HSE06 + SOC predicts that Al0.8125Ga0.1875As/GaAs on GaAs(001) has a conduction band step from Al0.8125Ga0.1875As to GaAs of -0.188 eV, a valence band step from GaAs to Al0.8125Ga0.1875As of -0.475 eV, a calculated bandgap of Al0.8125Ga0.1875As of 1.97 eV and a calculated bandgap of GaAs of 1.30 eV.

HSE06 + SOC predicts that the In0.625Al0.375As0.9375P0.0625–GaAs0.0625P0.125Sb0.8125 heterointerface grown on GaSb(001) has a conduction band step from In0.625Al0.375As0.9375P0.0625 to GaAs0.0625P0.125Sb0.8125 of 0.222 eV, a valence band step from GaAs0.0625P0.125Sb0.8125 to In0.625Al0.375As0.9375P0.0625 of -0.621 eV, a calculated bandgap of In0.625Al0.375As0.9375P0.0625 of 0.829 eV and a calculated bandgap of GaAs0.0625P0.125Sb0.8125 of 0.430 eV.

HSE06 + SOC gives the AlAs–Si0.125Ge0.78125Sn0.09375 heterointerface grown on Ge(110) (remark: this method failed a lab check: barrier for electrons) a conduction band step from AlAs to Si0.125Ge0.78125Sn0.09375 of -0.0379 eV.

HSE06 + SOC predicts that the In0.5625Al0.4375As–In0.5Ga0.5As heterointerface grown on InP(001) has a conduction band step from In0.5625Al0.4375As to In0.5Ga0.5As of -0.408 eV, a valence band step from In0.5Ga0.5As to In0.5625Al0.4375As of -0.233 eV, a calculated bandgap of In0.5625Al0.4375As of 1.29 eV and a calculated bandgap of In0.5Ga0.5As of 0.652 eV.

HSE06 + SOC predicts that the AlAs0.6875Sb0.3125–Al0.6875Ga0.3125As heterointerface grown on GaAs0.75Sb0.25(001) has a conduction band step from AlAs0.6875Sb0.3125 to Al0.6875Ga0.3125As of 0.0323 eV, a valence band step from Al0.6875Ga0.3125As to AlAs0.6875Sb0.3125 of 0.248 eV, a calculated bandgap of AlAs0.6875Sb0.3125 of 1.51 eV and a calculated bandgap of Al0.6875Ga0.3125As of 1.79 eV.

HSE06 + SOC predicts that the Ge–Si0.28125Ge0.71875 heterointerface grown on Si0.90625Ge0.09375(001) has a conduction band step from Ge to Si0.28125Ge0.71875 of -0.134 eV, a valence band step from Si0.28125Ge0.71875 to Ge of 0.305 eV, a calculated bandgap of Ge of 0.504 eV and a calculated bandgap of Si0.28125Ge0.71875 of 0.675 eV.

HSE06 + SOC gives the AlP–Al0.4375Ga0.5625P heterointerface grown on Al0.5625Ga0.4375P(001) a conduction band step from AlP to Al0.4375Ga0.5625P of 0.341 eV, a valence band step from Al0.4375Ga0.5625P to AlP of -0.345 eV, a calculated bandgap of AlP of 2.23 eV and a calculated bandgap of Al0.4375Ga0.5625P of 2.23 eV.

HSE06 + SOC gives the In0.1875Al0.125Ga0.6875As–In0.0625Al0.1875Ga0.75As0.8125P0.1875 heterointerface grown on GaAs(001) a conduction band step from In0.1875Al0.125Ga0.6875As to In0.0625Al0.1875Ga0.75As0.8125P0.1875 of 0.232 eV, a valence band step from In0.0625Al0.1875Ga0.75As0.8125P0.1875 to In0.1875Al0.125Ga0.6875As of 0.192 eV, a calculated bandgap of In0.1875Al0.125Ga0.6875As of 1.23 eV and a calculated bandgap of In0.0625Al0.1875Ga0.75As0.8125P0.1875 of 1.65 eV.

HSE06 + SOC predicts that InAs0.4375P0.5625/In0.875Al0.125P on GaP0.25Sb0.75(001) has a conduction band step from InAs0.4375P0.5625 to In0.875Al0.125P of 0.369 eV, a valence band step from In0.875Al0.125P to InAs0.4375P0.5625 of 0.206 eV, a calculated bandgap of InAs0.4375P0.5625 of 0.886 eV and a calculated bandgap of In0.875Al0.125P of 1.46 eV.

HSE06 + SOC gives the AlAs0.4375P0.5625–Al0.5625Ga0.4375P heterointerface grown on GaP(001) a conduction band step from AlAs0.4375P0.5625 to Al0.5625Ga0.4375P of 0.235 eV, a valence band step from Al0.5625Ga0.4375P to AlAs0.4375P0.5625 of 0.104 eV, a calculated bandgap of AlAs0.4375P0.5625 of 1.87 eV and a calculated bandgap of Al0.5625Ga0.4375P of 2.21 eV.

HSE06 + SOC gives the In0.5625Ga0.4375As0.625P0.375–Al0.1875Ga0.8125As0.4375P0.5625 heterointerface grown on GaAs(001) a conduction band step from In0.5625Ga0.4375As0.625P0.375 to Al0.1875Ga0.8125As0.4375P0.5625 of 0.426 eV, a valence band step from Al0.1875Ga0.8125As0.4375P0.5625 to In0.5625Ga0.4375As0.625P0.375 of 0.269 eV, a calculated bandgap of In0.5625Ga0.4375As0.625P0.375 of 1.08 eV and a calculated bandgap of Al0.1875Ga0.8125As0.4375P0.5625 of 1.78 eV.

HSE06 + SOC gives the In0.125Al0.875P0.6875Sb0.3125–Ge heterointerface grown on AlAs0.875Sb0.125(110) (remark: this method failed a lab check: barrier for electrons) a conduction band step from In0.125Al0.875P0.6875Sb0.3125 to Ge of -0.144 eV.

a dielectric-dependent hybrid + SOC predicts that the KTaO3–SrHf0.75Ti0.25O3 heterointerface grown on KTaO3(001) (remark: this method failed a lab check: barrier for electrons) has a conduction band step from KTaO3 to SrHf0.75Ti0.25O3 of 1.17 eV.

HSE06 + SOC gives the GaAs0.375P0.625–Al0.1875Ga0.8125As heterointerface grown on GaAs(001) a conduction band step from GaAs0.375P0.625 to Al0.1875Ga0.8125As of -0.0913 eV, a valence band step from Al0.1875Ga0.8125As to GaAs0.375P0.625 of -0.0564 eV, a calculated bandgap of GaAs0.375P0.625 of 1.68 eV and a calculated bandgap of Al0.1875Ga0.8125As of 1.53 eV.

HSE06 + SOC predicts that the In0.125Al0.3125Ga0.5625As0.375P0.625–Al0.0625Ga0.9375P0.875Sb0.125 heterointerface grown on GaAs(001) has a conduction band step from In0.125Al0.3125Ga0.5625As0.375P0.625 to Al0.0625Ga0.9375P0.875Sb0.125 of -0.0909 eV, a valence band step from Al0.0625Ga0.9375P0.875Sb0.125 to In0.125Al0.3125Ga0.5625As0.375P0.625 of -0.291 eV, a calculated bandgap of In0.125Al0.3125Ga0.5625As0.375P0.625 of 1.90 eV and a calculated bandgap of Al0.0625Ga0.9375P0.875Sb0.125 of 1.51 eV.

HSE06 + SOC predicts that Al0.75Ga0.25Sb/InAs0.75P0.0625Sb0.1875 on InAs0.625Sb0.375(001) (remark: a layer has next to no gap) has a conduction band step from Al0.75Ga0.25Sb to InAs0.75P0.0625Sb0.1875 of -1.30 eV, a valence band step from InAs0.75P0.0625Sb0.1875 to Al0.75Ga0.25Sb of 0.106 eV, a calculated bandgap of Al0.75Ga0.25Sb of 1.22 eV and a calculated bandgap of InAs0.75P0.0625Sb0.1875 of 0.0308 eV.